| crystal | system | functional | remark | result |
|---|---|---|---|---|
| otherwise clean Si(001)-2×1 under −1.5% in-plane strain | reaction PH2* → PH* + H* (decomposition of an adsorbed fragment; the group's H moves to a surface Si atom that is two bonds from its site, and its P atom bonds to a surface Si atom that is two bonds from its site) at the two atoms of one dimer (Si-PH2 and Si-H), 2.29 nm² simulation cell | RPBE//r2SCAN+rVV10 | r2SCAN+rVV10 missed its lab check on barriers; a bare dimer is flat rather than buckled in some state | activation energy 1.02 eV; ΔE‡_rev 1.08 eV |
| α-cristobalite SiO2(101) with 4.9 single silanols per nm² | reaction O-SiH2(NEt2)* → O-SiH2(NHEt)* + CH2=CH2 (alkene elimination; following O-H* + SiH2(NEt2)2 → O-SiH2(NEt2)* + HNEt2; the grafted Si is bonded to one O of the surface), 1.63 nm² cell | HSE06-D3(BJ)//r2SCAN+rVV10 | not checked against measurements | activation energy 2.23 eV; reverse barrier from the adsorbed products 1.32 eV |